- gaseous SiF2(OiPr)⁻, singlet, anion of: difluoro(isopropoxo)silicon: ωB97X-D3(BJ) Si–F distance (center to ligand) 1.693 angstrom, Si-O internuclear distance 1.719 angstrom, F-Si-F bond angle 95 °, F–Si–O angle 98 °
- a-In–Ga–Zn–O with cation ratio In:Ga:Zn = 2:1:1, O atom (bonded to 1 In, 1 Ga and 1 Zn; 3.24 Å from the defect) at interstitial H (charge +1; as a hydroxyl; nearest metals In at 2.4 Å, In at 2.5 Å, Ga at 2.6 Å, In at 2.8 Å and In at 3.0 Å): HSE06 on r2SCAN geometries (remark: such values missed their lab check; a learned potential made the glass) ¹⁷O C_Q 4.78 MHz
- amorphous InGaZnO4 with 6.9 OH groups/nm², Cl atom (bonded to B) of intact adsorbed BCl3, coverage 0.86 × 10¹⁴ cm⁻²: HSE06 ΔSCF on r2SCAN+rVV10 geometries (remark: not checked against measurements; one small patch, and a learned potential made the glass; the surface is metastable, as it has a lower form; a bond of the surface opens) Cl 2p3/2 core-level shift with respect to B-bound Cl in gaseous BCl3 -2.79 eV
- dissociation of adsorbed SiF2 into adsorbed SiF and F on O-precovered Mo(110) (10.7 O atoms per nm²), slab cell with a surface area of 1.12 nm²: RPBE//rev-vdW-DF2 (remark: the layer rearranges into a higher form than its reference, and a lower one may exist; the layer has a lower arrangement that the search missed) Ea from the adsorbed reactant 0.94 eV
- atomic Cl adsorbed on Al-terminated θ-CuAl2(001) precovered with 6.8 CH3 per nm², slab cell with a surface area of 1.46 nm²: RPBE//rev-vdW-DF2 (remark: the same calculation in rev-vdW-DF2 missed its lab check on clean surfaces; the surface itself rearranges) ΔE_ads (negative for stable adsorption) -2.81 eV, shift in adsorption energy vs. the clean surface (positive if weaker) 0.77 eV
- gas-phase reaction Hf(CH3O)(MeCp)2(CH3) + B(OH)(OSiH3)2 → Hf(OB(OSiH3)2)(CH3O)(MeCp)(CH3) + MeCpH, second reactant: a molecular model of boron's hydroxyl; surface modeled: silica; MeCpH: 1-methylcyclopentadiene: PBE0-D3(BJ)//ωB97X-D3(BJ) (remark: not checked against measurements; part of the path wasn't followed, so the barrier may be higher) enthalpy barrier at 298 K with respect to the free reactants on the singlet potential energy surface 57.2 kJ mol⁻¹
- SiBr4 adsorbed on OH-terminated amorphous HfO2 (6.7 OH nm⁻²), non-dissociative adsorption, θ = 0.84 nm⁻²: r2SCAN+rVV10 (remark: one small patch, and a learned potential made the glass; at best metastable, as a reacted form is lower in r2SCAN+rVV10) surface deformation energy 2.13 eV, distortion energy of the adsorbate, E_dist,ads 3.23 eV, interaction energy between the distorted adsorbate and distorted surface -6.96 eV, non-local van der Waals contribution to the adsorption energy -0.58 eV, change in zero-point energy upon adsorption 0.02 eV, highest adsorbate harmonic frequency 652 cm^-1
- splitting of chemisorbed CH2 into adsorbed CH and a hydrogen adatom on Si-terminated C54-type TiSi2(111): harmonic transition-state theory on optB88-vdW//rev-vdW-DF2 (remark: the same calculation in rev-vdW-DF2 missed its lab check on barriers) log10 k_fwd (s⁻¹) at 200 °C 7.0, log10 k_fwd (s⁻¹) at 300 °C 8.1, log10 k_fwd (s⁻¹) at 400 °C 8.9, base-10 logarithm of the per-site reverse rate constant in s⁻¹ at 300 °C and unit coverages 7.0
- 4H-carborundum in P63mc, #186, cobalt dopant on a silicon site, Si_h site, net magnetic moment 4 μB when the charge is -1 and 3 μB when it is -2: DFT-r2SCAN (remark: the spin is unsure; such energies were too low in their lab check) classical (Franck-Condon) emission energy for radiative electron capture at charge -1 0.74 eV, vertical electron photoionization energy of the defect in charge state -2 1.18 eV, photon energy of vertical emission on hole capture at charge -2, if radiative 1.43 eV, vertical absorption energy for exciting a valence band electron to the defect at charge -1 1.87 eV
- reaction Pt(CH3)2(cod)* → Pt(cyclo[CH2CH2CHCHCH2CHCHCH])(CH3)2* + H* on Si-terminated PtSi(011) (axes b < a < c), cod: 1,5-cyclooctadiene: harmonic transition-state theory on RPBE//rev-vdW-DF2 (remark: it probably has a faster way to split) log10 k_fwd (s⁻¹) at 200 °C 0.7, log10 k_fwd (s⁻¹) at 300 °C 2.8, log10 k_fwd (s⁻¹) at 400 °C 4.4, base-10 logarithm of the per-site reverse rate constant in s⁻¹ at 300 °C and unit coverages -2.8, common logarithm of the reaction probability per molecule striking the surface from the gas at 300 °C -14.2
- O solute at the hcp Ru (21-31) twin boundary, interstitial solute, 3.21×10¹⁴ atoms/cm²: LAK + Landauer transport (remark: the same calculation in r2SCAN missed its lab check on pure metals' clean boundaries; may not be converged) impurity-induced excess boundary resistance (resistance × area) 0.211 fΩ m², area-normalized resistance 0.989 fΩ m², 1 − T̄ (T̄ = mean electron transmission probability) 60.0 %, specific Landauer conductance (per unit area) 0.6066 ×10¹⁵ S/m²
- α-quartz silicon(IV) oxide, fluorine interstitial, charge 0, spin 1/2, about C1 symmetry, nucleus: O with 2 Si at 1.61 to 1.62 Å, 2.21 Å from the atom with the most spin: DFT-HSE06 ¹⁷O A_iso -73.1 MHz, b(¹⁷O) in A∥ = a + 2b -23.8 MHz, ¹⁷O nuclear quadrupole coupling e²Qq/h -5.20 MHz, asymmetry parameter of the electric-field-gradient (EFG) tensor 0.50, ∫(ρ↑ − ρ↓) dV over the atom's Voronoi cell 0.136 electrons, s-orbital spin population in the atom's PAW sphere 0.010 electrons